We ran DFT-PBEsol on the (110) surface of WSnS3Se (space group Imm2) (10.2 Å film) and found that its surface energy is 0.28 J/m^2.
When a neutral nitrogen interstitial in tetragonal Zr4N3 (space group I4/mmm, no. 139) (35-atom cell, N-rich) is calculated with DFT-HSE06 (remark: doubtful: it includes the strain energy of another functional's geometry), the defect formation enthalpy ΔHf is -3.98 eV.
We ran DFT-HSE06 on Sc3ZrO6 (space group P21/m) (remark: doubtful: the average over energy may be far from the value at the Fermi level itself, and can even change the other way) and found that its density of states N(E) averaged over approximately EF ± 0.4 eV is 0.040 states/eV per atom.
We ran DFT-r2SCAN on U2RuC2 (space group I4/mmm) and found that its theoretical band gap is 0.00 eV.
We ran DFT-HSE06 on monoclinic Ba10Sr5O14Br (space group C2, no. 5) and found that its theoretical max. energy gap near EF is 3.521 eV and its theoretical HOMO-LUMO energy gap ΔEHL is 0.000 eV.
We ran DFT-r2SCAN on arsenic substituting for germanium (4-fold site) in orthorhombic Ca2CuZn4Ge3 (space group C222, no. 21) (1 in 9) and found that its density of states N(E) averaged over approximately EF ± 0.4 eV is 0.249 states/eV per atom.
When a neutral indium interstitial in tetragonal In2GaAlAs4 (space group I-42m, no. 121) (40-atom cell, from the pure elements) is calculated with DFT (LDA) (remark: doubtful: it includes the strain energy of another functional's geometry), the defect formation enthalpy ΔHf is 2.00 eV.
We ran SevenNet-0+D3(BJ) (machine-learned potential) on trigonal BaBi2O6 (space group P-31m, no. 162) and found that its volume per atom is 17.6 A^3/atom.